Computed values

formula; space group; system; functional; thermopower at 300 K for a doping level of 1e+18 cm⁻³ [μV/K]; thermopower at 300 K for a doping level of 1e+19 cm⁻³ [μV/K]; thermopower at 300 K for a doping level of 1e+20 cm⁻³ [μV/K]; thermopower at 300 K for a doping level of 1e+21 cm⁻³ [μV/K]
tetragonal MgCd2ZnTe4; #82; holes; HSE06 + spin-orbit coupling; 482; 287; 117; 34